1. removal of one chlorine atom from an isolated GaCl(NH<sub>2</sub>)<sub>2</sub> molecule to leave Ga(NH<sub>2</sub>)<sub>2</sub>: CCSD(T)//ωB97X-D3(BJ) (remark: not checked against measurements) 0 K bond dissociation energy 4.59 eV
2. a-InGaZnO (In:Ga:Zn = 1:1:2), nearest metal to an H on metal at interstitial H (charge -1): HSE06 on r2SCAN geometries (remark: such values missed their lab check; a learned potential made the glass; some sites include a lasting rearrangement of the glass; most sites probably have a lower form) magnitude of the ⁷¹Ga quadrupole coupling constant C_Q, averaged over 5 sites where the metal is Ga 17.5 MHz, ⁷¹Ga QCC magnitude (C_Q), min. of 5 sites where the metal is Ga 16.2 MHz, maximum absolute ⁷¹Ga quadrupolar coupling constant C_Q among 5 sites where that atom is Ga 20.0 MHz, ⁷¹Ga NMR C_Q magnitude spread (1σ, 5 sites where that atom is Ga) 1.6 MHz
3. gas-phase reaction SiF2(CH3)2 → SiF2CH2 + CH4: CCSD(T)//PBE0-D3(BJ) (remark: not checked against measurements) ΔH<sub>r</sub>(T = 298 K) 281.4 kJ/mol
4. hydrogen-occupied oxygen vacancy (one H) in a-In-Ga-Zn-O, metal atomic ratio In:Ga:Zn = 4:2:3, E<sub>F</sub> at the conduction band edge, referenced to half the total energies of O<sub>2</sub> and H<sub>2</sub>: HISS (remark: a learned potential made the glass; not checked against measurements; some of its traps are shallow in r2SCAN, and may ionise in a larger cell) standard deviation of the site-dependent formation energy for the charge state q = -1 0.50 eV